PBEsol predicts that NiNbP2 (Pnma) (r²SCAN geometry, b < a < c setting) has a product of bulk resistivity and electron mean free path for current along a, with constant mean free path of 21.7 ×10⁻¹⁶ Ω m², a ρ₀λ product along b (constant mean free path approximation) of 24.8 ×10⁻¹⁶ Ω m², a resistivity–mean free path product for transport along c, constant-λ approximation of 30.3 ×10⁻¹⁶ Ω m² and a ρλ product (constant mean free path, from the direction-averaged conductivity) of 25.1 ×10⁻¹⁶ Ω m².
PBEsol predicts that PdSn3 (Cmce) (r2SCAN structure, axes b < c < a) has a product of bulk resistivity and electron mean free path for current along a, with constant mean free path of 17.0 ×10⁻¹⁶ Ω m², a ρ₀λ product along b (constant mean free path approximation) of 18.1 ×10⁻¹⁶ Ω m², a resistivity–mean free path product for transport along c, constant-λ approximation of 18.9 ×10⁻¹⁶ Ω m² and a ρλ product (constant mean free path, from the direction-averaged conductivity) of 18.0 ×10⁻¹⁶ Ω m².
LAK gives Mg2BaSi2 (I4/mmm) (r2SCAN lattice parameters and atomic positions) a product of bulk resistivity and electron mean free path for current along a, with constant mean free path of 76.5 ×10⁻¹⁶ Ω m², a resistivity–mean free path product for transport along c, constant-λ approximation of 106 ×10⁻¹⁶ Ω m² and a ρλ product (constant mean free path, from the direction-averaged conductivity) of 84.4 ×10⁻¹⁶ Ω m².
HSE06 gives AlB2 (P6/mmm) (r2SCAN structure) a product of bulk resistivity and electron mean free path for current along a, with constant mean free path of 11.0 ×10⁻¹⁶ Ω m², a resistivity–mean free path product for transport along c, constant-λ approximation of 6.93 ×10⁻¹⁶ Ω m² and a ρλ product (constant mean free path, from the direction-averaged conductivity) of 9.19 ×10⁻¹⁶ Ω m².